We ran HSE06+rVV10 on r2SCAN+rVV10 geometries on single Hf atom on freestanding pristine monolayer PtSe₂ in the 1T phase (remark: the same calculation in r2SCAN+rVV10 missed its lab check; may not be converged) and found that its ETS − E_free atom for penetration through the sheet is -6.22 eV.

We ran transition-state theory on optB88-vdW//r2SCAN+rVV10 on the reaction RuCp2 → Ru(C5H5)* + C5H5* (RuCp2 = bis(cyclopentadienyl)ruthenium) on Cu₂O(100) surface bearing 5.6 bridging OH groups per nm², representing the native oxide of copper (1.43 nm² slab cell, gas phase at 10 Pa) (remark: r2SCAN+rVV10 missed its lab check on sticking probabilities; the product can fall back, so it assumes a further step that takes 1 s; with estimated vibrations) and found that its log10 of the net turnover frequency in s⁻¹ at 150 °C, neglecting competing reactions is -32.3, its log10 of the net turnover frequency in s⁻¹ at 250 °C, neglecting competing reactions is -28.6, its log10 of the net turnover frequency in s⁻¹ at 350 °C, neglecting competing reactions is -26.1 and its log10 of the net turnover frequency in s⁻¹ at 450 °C, neglecting competing reactions is -24.2.

We ran HSE06-D3(BJ)//r2SCAN+rVV10 on the etch step (*O)SiF3 + HF(g) → *OH + SiF4(g) (HF breaking the last Si-O back bond, with a neighbouring group of the surface as the proton's relay; once the site has reacted with 1 HF) on α-quartz SiO2(0001) with 9.7 geminal silanols per nm² (1.44 nm² cell) (remark: r2SCAN+rVV10 missed its lab check on barriers; a higher saddle may lie on the way) and found that its reaction barrier with respect to the adsorbed reactant is 1.15 eV, its ΔETS (relative to the separated reactants) is 0.59 eV and its reverse activation energy from the adsorbed products is 1.18 eV.

When the gas-phase dissociative electron attachment e⁻ + Re(O)H → ReH⁻ + O is calculated with B2GP-PLYP-D3(BJ)//ωB97X-D3(BJ) (remark: not checked against measurements; includes a large, rough spin-orbit shift; a ground state's spin is unsure), the thermochemical onset at 0 K is 5.89 eV.

Experiment gives AlN (P63mc) a defect level above the valence band of 2.6 eV (for Mn, deep acceptor, photoionization absorption bands). We ran DFT-r2SCAN on a substitutional Mn impurity at the Al site in AlN (global-minimum configuration found for each charge state) (remark: not checked against measurements) and found that its (0/1−) charge transition level above the VBM is 2.09 eV, its linear pressure coefficient of ε(0/-1) − E_VBM is 20 meV/GPa and its pressure dependence of the (0/-1) level depth below EC, d(EC − ET)/dP is 22 meV/GPa.

We ran rev-vdW-DF2 on *SiH₃Br → *SiH₂Br + *H on Mo₅Si₃(110) (Si-terminated) (remark: the barrier may be too low, as DFT didn't follow the whole path; it probably has a faster way to split) and found that its dTS(Si-H), breaking bond is 1.79 Å, its ν‡ (magnitude of the imaginary frequency, fixed slab) is 62 cm⁻¹, its net Bader charge of the adsorbate at the transition state is -0.42 e and its zero-point energy correction to the forward activation energy is -0.02 eV.

When a N interstitial in TiAl₃ (space group I4/mmm, tetragonal) (NH₃/H₂ atmosphere at 1 bar per gas, in the absence of compound formation) is calculated with RPBE on rescaled r2SCAN geometries (remark: not checked against measurements; beyond the dilute limit, so only a formal value), the log10 of the nitrogen solubility (atoms per host atom) at 100 °C is -0.8, the log10 of the nitrogen solubility (atoms per host atom) at 400 °C is 0.1 and the log10 of the nitrogen solubility (atoms per host atom) at 800 °C is 0.7.

We ran ωB97M-V//ωB97X-D3(BJ) on the gas-phase reaction MoOF4 + C6H5OH → Mo(OC6H5)(OH)F4 (second reactant: a molecular model of a phenolic hydroxyl; surface modeled: an oxidised carbon mask, or a resist) (remark: not checked against measurements) and found that its ΔHr(T = 298 K) is 22.5 kJ/mol, its reaction Gibbs free energy (T = 100 °C, p = 1 bar) is 84.7 kJ/mol, its reaction Gibbs free energy (T = 200 °C, p = 1 bar) is 102.2 kJ/mol, its reaction Gibbs free energy (T = 300 °C, p = 1 bar) is 119.5 kJ/mol and its reaction Gibbs free energy (T = 400 °C, p = 1 bar) is 136.8 kJ/mol.